Computed values

According to HSE06 hybrid DFT, the (101) surface of BeCu2I4 in I-42m (15.8 Å thick layer) has a theoretical band gap of 3.87 eV.

At the r2SCAN meta-GGA level, the (001) surface of CoNi2 in I41/amd (5.2 Å thick layer) shows a theoretical band gap of 0.00 eV.

According to HSE12, a free-standing 2D crystal of FeCoTe4 in P2/m (1L) has a theoretical band gap of 0.00 eV.

According to DFT (PBEsol), the (110) surface of Ba3LaS4 in P2/c (11.1 Å thick layer) has a theoretical band gap of 0.00 eV.

At the r2SCAN+SOC level, Fe2NiAs in I4/mmm shows a theoretical band gap of 0.00 eV.

At the r2SCAN meta-GGA level, the (110) surface of ordered PbSe0.8Te0.2 in I4/mmm (12.4 Å thick layer) shows a theoretical band gap of 1.13 eV.

According to HSE06 hybrid DFT, Li2BaSiSTeSe2 in Cm has a theoretical band gap of 2.38 eV.

According to SCAN, SnCd2HgSe4 in I-4 has a theoretical band gap of 0.58 eV.

At the DFT (PBEsol) level, the (100) surface of PdGeBi in C2/m (17.5 Å thick layer) shows a theoretical band gap of 0.00 eV.

According to HSE06+D3, a free-standing 2D crystal of ZrTeSe4 in P2/m (2-layer) has a theoretical band gap of 1.40 eV.

According to HSE06 hybrid DFT, the (11-20) surface of Ni2Ga2Al in P-3m1 (8.0 Å thick layer) has a theoretical band gap of 0.00 eV.

According to HSE06 hybrid DFT, the (11-20) surface of KCaBiI6 in P312 (11.8 Å film) has a theoretical band gap of 2.77 eV.

At the vdW-DF-C09 level, CdSnSeTe in R3m shows a theoretical band gap of 0.15 eV.

According to HSE12, ordered MgSn0.5Si0.5As2 in I-4 has a theoretical band gap of 2.18 eV.

According to HSE06 hybrid DFT, the (10-10) surface of Y2SnC in P63/mmc (9.3 Å film) has a theoretical band gap of 0.00 eV.

At the N12-SX level, the (100) surface of CaAlSiN3 in P21 (4.9 Å thick layer) shows a theoretical band gap of 2.70 eV. In experiments on bulk CaAlSiN3 (Cmc21), the optical gap is 5.3 eV (powder, absorption edge, approximate, diffuse reflection).

At the HSE06 hybrid DFT level, the (11-20) surface of BaPdZn2 in R3m (8.8 Å thick layer) shows a theoretical band gap of 0.00 eV.

According to HSEsol, the (11-20) surface of RbHgBiBr6 in P312 (14.6 Å thick layer) has a theoretical band gap of 3.59 eV.

At the optB88-vdW level, the (10-10) surface of MnNi5 in P-62m (3.7 Å thick layer) shows a theoretical band gap of 0.00 eV.

According to DFT (PBEsol), BaSr2Nb2O8 in R3m has a theoretical band gap of 4.27 eV.

At the HISS level, the (001) surface of BaAg4As2 in P42/mnm (4.3 Å film) shows a theoretical band gap of 1.63 eV.

At the DFT (PBEsol) level, LN-type ZnSnO3 shows a theoretical band gap of 1.20 eV. Measurements on ZnSnO3 (R3c) find a band gap of 3.4 eV.

At the PBEsol+DMFT level, MgVCo2 in P4/mmm shows a theoretical band gap of 0.00 eV.

At the HSE06 hybrid DFT level, Ta5Ru in P4/mmm shows a theoretical band gap of 0.00 eV.

According to DFT (PBEsol), the (100) surface of RhPtNi2 in I-4m2 (5.5 Å thick layer) has a theoretical band gap of 0.00 eV.

According to MVS, the (001) surface of Mg5Au6Ga in Immm (20.8 Å thick layer) has a theoretical band gap of 0.00 eV.

According to HSE06 hybrid DFT, a (10-11)-oriented film of Y4Rh2Au (film thickness ~12 Å, plane indexed on the ordered lattice, Lu replacing the outermost Y atoms) has a theoretical band gap of 0.00 eV.

At the DFT (PBEsol) level, LiAg2Cl3 in I4/mmm shows a theoretical band gap of 1.17 eV.

According to HSE12, the (110) surface of Mn2As2O7 in C2/m (5.2 Å film) (remark: not the ground state) has a theoretical band gap of 4.30 eV.

According to GW (G0W0@PBE), rock-salt MgS has a theoretical band gap of 4.16 eV.

According to DFT (PBEsol), Nb4Ru5Co in C2/m has a theoretical band gap of 0.00 eV.

According to optB88-vdW, the (100) surface of PtNi2Ga in I-4m2 (3.7 Å thick layer) has a theoretical band gap of 0.00 eV.